Calculated properties

Task: estimate the DFT (r2SCAN) result for Sc2Mn5AlB2 (P4/mbm).
Answer: magnetisation 1.10 T and spin polarisation at Fermi level -40 %

Task: estimate the DFT (r2SCAN) result for Ga3InIr2Ca2 (Cm, No. 8).
Answer: bulk modulus 67 GPa

Task: estimate the r2SCAN shifted to the HSE06 gap result for BeCeLaN3 (P2_1/m, No. 11).
Answer: refractive index at long wavelengths 2.86, electronic permittivity 8.15, refractive index at 589 nm 3.41, birefringence at long wavelengths 0.146, birefringence at 589 nm 0.263 and onset of direct absorption at 1 per μm 1.86 eV

Task: estimate the DFT (r2SCAN) result for Sc2Co3Pt (R-3m).
Answer: nearest neighbours (Co–Co) 2.40 Å, nearest neighbours (Co–Pt) 2.61 Å and nearest neighbours (Sc–Co) 2.84 Å

Task: estimate the DFT (r2SCAN) result for In3Ni3Mg2 (P6_3/mcm, No. 193).
Answer: quadrupole coupling size (Ni) 8.94 MHz, highest NQR line (Ni) 4.66 MHz, field gradient Vzz (In) -11.7 ×10²¹ V/m², field gradient's asymmetry (In) 0.95, quadrupole coupling size (In) 218 MHz and highest NQR line (In) 33.5 MHz

Task: estimate the r2SCAN+rVV10 result for Ca3YSe4 (Cmmm).
Answer: states at the Fermi level 0.24 per eV per atom

Q: What does hybrid DFT (HSE06) give for Pu2InK3S6 (C2/m, No. 12)?
A: The theoretical least direct gap is 2.24 eV.

Task: estimate the DFT (r2SCAN) result for CuNiCo2N (P4/mmm, No. 123).
Answer: magnetic moment 0.75 μB/atom